Calculated properties

Compound  Symmetry  Case  Theory  Remark  Result
LiBO2  I-42d  F on O's site  r²SCAN with HSE06 band edges  further charges may be stable  (+/-) level relative to the valence band maximum 6.69 eV; (+/-) level's depth below the conduction band minimum 2.52 eV
wurtzite aluminum nitride  P6₃mc  nearest-neighbor Hᵢ–Zr_Al pair  HSE06 hybrid DFT  -  metastable (2+/+) level relative to the valence band maximum 3.48 eV; metastable (2+/+) level's depth below the conduction band minimum 2.12 eV; metastable (+/0) level relative to the valence band maximum 1.34 eV; metastable (+/0) level's depth below the conduction band minimum 4.26 eV
AgMg2InSe4  Cm  (110) surface, ending in Se over Mg and, on the other side, ending in Ag over Se  r²SCAN+rVV10  -  γ_avg 0.58 J m-2; mean tensile surface stress τ (in-plane average) 0.5 N/m
monoclinic Ga₂CrMoO₆(001) slab  C2/c  3 O termination above Ga, from the bulk band edges  HSE06 hybrid DFT  -  ionization energy 5.6 eV
CaNi4Sn2  I4/mcm  dilute Sc solute  r2SCAN meta-GGA  it replaces Ca; with a chemical potential of -1.14 eV for the replaced atom  E_sol relative to the pure solute element -0.97 eV
monoclinic Bi₃In₅S₁₂  C2/m  -  r²SCAN with HSE06 band edges  -  p-type Fermi-level pinning energy relative to the valence band maximum 0.97 eV; n-type pinning energy below the conduction band minimum 0.37 eV
tetragonal ZrCuGa₂(111) slab  P4/mmm  ZrCuGa₂ termination above ZrCuGa₂  r2SCAN meta-GGA  -  directionally averaged tensile surface stress 1.1 N/m
trigonal BaZr(PO₄)₂  P-3m1  point defect v_O  HSE06 hybrid DFT  further charges may be stable; The perfect crystal gains by a distortion that a defect or a carrier set off in another calculation, so it is probably unstable at 0 K, and these numbers are for the undistorted form  (2+/+) level relative to the valence band maximum 2.30 eV; (2+/+) level's depth below the conduction band minimum 3.38 eV; (+/0) level relative to the valence band maximum 2.75 eV; (+/0) level's depth below the conduction band minimum 2.92 eV
monoclinic LiInW₂O₈ (lithium indium tungstate)  C2/c  (130) surface plane, O (out of LiO) termination above half a plane of O, half a plane of In₂W₂O₂, O, half a plane of O, O, O, Li (out of LiO) and WO  r2SCAN meta-GGA  -  surface energy σ 0.6 J m-2
ScIr3B2  P6/mmm  neutral Sc vacancy, Sc-rich  r2SCAN meta-GGA  Another defect let the crystal relax to a form that is 3 meV per atom lower, so the crystal may be unstable, though in a metal so small a gain may come from the sampling of k-points  defect formation enthalpy ΔH_f 2.9 eV
monoclinic RbVF₄·2H₂O(100) slab  C2/c  half a plane of Rb termination above H  r²SCAN+U  -  calculated band gap energy at the crystal face 1.99 eV
monoclinic Cu₃Co(PO₄)₄(10-1) slab  Pm  O termination above 2 O  r2SCAN meta-GGA  -  electron work function 7.9 eV